## bare Cu(111), one impact of a neutral 25 eV Ne atom, incident along the normal, aimed at a point 0.1 Å from the highest Cu atom, on a line that passes 0.10 Å from Cu at the top and 1.36 Å from Cu 2.1 Å below the top, slab at 0 K
r2SCAN molecular dynamics results
remark: not checked against measurements; the pseudopotentials make the closest collision's repulsion too low; one trajectory, not a mean
number of ruptured substrate bonds in the final configuration: 0.00

## bare W(100) slab, one impact of a neutral 15 eV He atom, incident along the normal, on a line that passes 1.87 Å from W at the top and 1.94 Å from W at the top, slab at 0 K
r2SCAN molecular dynamics results
remark: not checked against measurements; one trajectory, not a mean
number of ruptured substrate bonds in the final configuration: 0.00

## bare Pt(111) slab, one impact of a neutral 4 eV Xe atom, incident at 45° from the normal, on a line that passes 0.88 Å from Pt at the top and 1.29 Å from Pt at the top, slab at 0 K
r2SCAN molecular dynamics results
remark: not checked against measurements; one trajectory, not a mean
number of ruptured substrate bonds in the final configuration: 0.00

## (0001) surface of graphite, one impact of a neutral 5 eV Ar atom, incident at 60° from the normal, on a line that passes 1.62 Å from C at the top and 0.99 Å from C at the top, slab at 0 K
r2SCAN molecular dynamics results
remark: not checked against measurements; one trajectory, not a mean
number of ruptured substrate bonds in the final configuration: 0.00

## fluorinated monoclinic HfO2(-111) with 18.3 × 10¹⁴ F atoms/cm², one impact of a neutral 35 eV Ar atom, incident along the normal, on a line that passes 1.14 Å from F 1.0 Å above the top and 1.30 Å from Hf 0.5 Å below the top, slab at 0 K
r2SCAN molecular dynamics results
remark: not checked against measurements; one trajectory, not a mean
number of ruptured substrate bonds in the final configuration: 0.00

## Si(100)-(2×1), with one F on each dimer atom, one impact of a neutral 5 eV H atom, incident along the normal, on a line that passes 1.31 Å from Si 2.5 Å below the top and 0.63 Å from Si 3.9 Å below the top, slab at 0 K
r2SCAN molecular dynamics results
remark: not checked against measurements; one trajectory, not a mean
number of ruptured substrate bonds in the final configuration: 0.00

## bare Mo(110) slab, one impact of a neutral 25 eV Ar atom, incident along the normal, on a line that passes 0.87 Å from Mo at the top and 0.84 Å from Mo 2.1 Å below the top, slab at 0 K
r2SCAN molecular dynamics results
remark: not checked against measurements; one trajectory, not a mean
number of ruptured substrate bonds in the final configuration: 0.00

## bare Ru(0001) slab, one impact of a neutral 15 eV Ar atom, incident along the normal, aimed at a point 0.1 Å from the middle of the widest gap between the top atoms, on a line that passes 1.46 Å from Ru at the top and 1.58 Å from Ru at the top, slab at 0 K
r2SCAN molecular dynamics results
remark: not checked against measurements; one trajectory, not a mean
number of ruptured substrate bonds in the final configuration: 0.00

## SiO2 (amorphous, 1.4 free OH/nm²), one impact of a neutral 25 eV Ar atom, incident along the normal, on a line that passes 0.34 Å from O 0.6 Å below the top and 1.46 Å from Si 1.2 Å below the top, slab at 0 K
r2SCAN molecular dynamics results
remark: not checked against measurements; one trajectory, not a mean; a learned potential made the glass
number of ruptured substrate bonds in the final configuration: 0.00